Calculated properties

r²SCAN+rVV10 gives a neutral Cr vacancy in Cr2TiO4 (Fddd) (28-atom cell) (remark: doubtful: it relaxed to a cell whose proportions differ from the given one's by over 8%) a total spin moment per cell of 2 μB and a largest on-site spin moment of 3.118 μB. BEEF-vdW gives Pb substituting for Al in chalcopyrite AgAlSe2 (I-42d) (1 in 10) a total spin moment per cell of 0.929 μB and a largest on-site spin moment of 0.107 μB. DFT (r2SCAN) gives a neutral F interstitial in Bi2MnNiO6 (P21/c) (40-atom cell) a total spin moment per cell of 19 μB and a largest on-site spin moment of 2.708 μB. DFT-PBEsol predicts that F_O in Al₂CO (I4̄2d, tetragonal) (on 1 of 8 sublattice sites) (remark: doubtful) has a total spin moment per cell of 0.183 μB and a largest on-site spin moment of 0.004 μB. SOGGA predicts that neutral Sb_In (next to 3 P and 1 Sb) in In₅AlP₄Sb₂ (Pmm2, orthorhombic) (cell size N_atoms = 24) (remark: doubtful) has a total spin moment per cell of 0.175 μB and a largest on-site spin moment of 0.022 μB. DFT-PBEsol gives N substituting for S (site 3 of 7) in a sheet of W5S7Se3 (1 in 14) (remark: doubtful) a total spin moment per cell of 0.333 μB and a largest on-site spin moment of 0.062 μB. BEEF-vdW gives W_Ni in Ni₂SiO₄ (Fd3̄m, cubic) (W doping level: 12.5%) (remark: doubtful: the moment doesn't fit the electron count, so bands are partly filled on this k-mesh) a total spin moment per cell of 14.62 μB and a largest on-site spin moment of 1.617 μB. MN15-L predicts that neutral V_Hf in CrTiHfN₃ (P3m1, trigonal) (cell size N_atoms = 24) (remark: not the ground state; doubtful) has a total spin moment per cell of 10.85 μB. DFT (r2SCAN) predicts that Sc_V in HfVO₄ (C2/m, monoclinic) (on 1 of 6 sublattice sites) has a total spin moment per cell of 4 μB and a largest on-site spin moment of 0.797 μB. MS1 predicts that neutral Ga_Te (site 2 of 3) in ordered Ga₂Se₁.₅Te₁.₅ (Cm, monoclinic) (cell size N_atoms = 30) (remark: doubtful) has a total spin moment per cell of 0.332 μB and a largest on-site spin moment of 0.035 μB. vdW-DF-C09 gives Rh_Si in thortveitite-type Y₂Si₂O₇ (on 1 of 6 sublattice sites) a total spin moment per cell of 1 μB and a largest on-site spin moment of 0.545 μB. AM05 predicts that Pb substituting for Sc (site 1 of 3) in ScInN2 (P3m1) (1 in 9) (remark: doubtful: the moment doesn't fit the electron count, so bands are partly filled on this k-mesh) has a total spin moment per cell of 0.875 μB and a largest on-site spin moment of 0.122 μB. r²SCAN+rVV10 predicts that Na substituting for V in zircon-type LuVO4 (I41/amd) (1 in 6) has a total spin moment per cell of 4 μB and a largest on-site spin moment of 0.777 μB. DFT (r2SCAN) gives Zn_Fe (next to 8 Fe) in D03-ordered Fe₃Al (on 1 of 24 sublattice sites) (remark: doubtful) a total spin moment per cell of 56.62 μB. TASK gives neutral V_Hf in Hf₂ZrTiO₈ (C2/m, monoclinic) (cell size N_atoms = 36) a total spin moment per cell of 4 μB and a largest on-site spin moment of 0.598 μB. DFT (LDA) gives Sn_Ga in GaPSe₄ (P4̄2c, tetragonal) (on 1 of 4 sublattice sites) (remark: doubtful: the moment doesn't fit the electron count, so bands are partly filled on this k-mesh) a total spin moment per cell of 0.772 μB and a largest on-site spin moment of 0.134 μB. r²SCAN+D4 gives neutral I_Ca in CaCdI₄ (C2/m, monoclinic) (cell size N_atoms = 36) a total spin moment per cell of 3 μB and a largest on-site spin moment of 1.160 μB. HSE06+D3(BJ) predicts that Nb_Hf in HfZr₂SnSe₈ (P3̄m1, trigonal) (on 1 of 4 sublattice sites) (remark: doubtful) has a total spin moment per cell of 1 μB. WC predicts that W substituting for Cr in CrPO5 (Cc) (1 in 4) has a total spin moment per cell of 4 μB and a largest on-site spin moment of 1.761 μB. DFT (r2SCAN) predicts that Sb_Te (next to 3 Cd and 1 Mg) in MgCd₃S₃Te (Cm, monoclinic) (on 1 of 4 sublattice sites) (remark: doubtful) has a total spin moment per cell of 0.333 μB and a largest on-site spin moment of 0.105 μB. hybrid DFT (HSE06) predicts that Fe substituting for As in Cu3AsSe4 (I-42m) (1 in 4) has a total spin moment per cell of 3.195 μB and a largest on-site spin moment of 3.717 μB. r²SCAN+rVV10 predicts that N_O (2-fold site) in NiV₂O₆ (Amm2, orthorhombic) (N doping level: 4.17%) has a total spin moment per cell of 9 μB and a largest on-site spin moment of 1.726 μB. LDA+U predicts that Pd substituting for Zn in ZnO2 (Pa-3) (1 in 16) has a total spin moment per cell of 1.998 μB and a largest on-site spin moment of 1.148 μB. DFT (r2SCAN) gives neutral V_As (site 3 of 3) in Ga₇P₂As₃Sb₂ (P1, triclinic) (cell size N_atoms = 28) (remark: doubtful) a total spin moment per cell of 0.333 μB and a largest on-site spin moment of 0.085 μB. DFT (r2SCAN) predicts that Nb_Mo in TiVMo₂O₁₀ (P4, tetragonal) (on 1 of 4 sublattice sites) has a total spin moment per cell of 1 μB and a largest on-site spin moment of 0.469 μB. DFT (r2SCAN) predicts that Cr substituting for Ge in alpha-GeTe (R3m) (6.25% Cr) has a total spin moment per cell of 4 μB and a largest on-site spin moment of 3.978 μB. DFT-PBEsol predicts that neutral Niᵢ in NiSO₄ (Cmcm, orthorhombic) (cell size N_atoms = 36) (remark: not the ground state) has a total spin moment per cell of 12 μB and a largest on-site spin moment of 1.483 μB. optB86b-vdW predicts that Ga_Zn in Cs₂ZnPo₂ (C2/c, monoclinic) (on 1 of 6 sublattice sites) has a total spin moment per cell of 0.928 μB and a largest on-site spin moment of 0.155 μB. DFT (LDA) predicts that S substituting for Cl in Cs2SeF4Cl2 (I4/m) (1 in 8) has a total spin moment per cell of 1 μB and a largest on-site spin moment of 0.327 μB. r²SCAN+rVV10 gives S substituting for F (4-fold site) in Rb2KMnF6 (I4/m) (1 in 18) a total spin moment per cell of 11 μB and a largest on-site spin moment of 3.418 μB.